hybrid DFT (HSE06) run on SrPbLuTaO6 [P21, monoclinic] finished: magnetization M = 0.00 μB/atom
r2SCAN+rVV10 run on Al4Sb3As [P-43m] finished: magnetization M = 0.00 μB/atom
DFT (r2SCAN) run on ZrI2 [Pmn21, orthorhombic] finished: magnetization M = 0.00 μB/atom
DFT (r2SCAN) run on GdSiBO5 [P21/c, monoclinic] (remark: the magnetic order is undecided) finished: magnetization M = 0.00 μB/atom
DFT (r2SCAN) run on LiWSbO6 [Pbcn, orthorhombic] finished: magnetization M = 0.00 μB/atom
DFT (r2SCAN) run on Cs4Zn5BeTe8 [I222, orthorhombic] finished: magnetization M = 0.00 μB/atom
DFT (r2SCAN) run on MgCuSi [P63/mmc, hexagonal] finished: magnetization M = 0.00 μB/atom
DFT (r2SCAN) run on TiTcRuZn [F-43m, cubic] finished: magnetization M = 0.00 μB/atom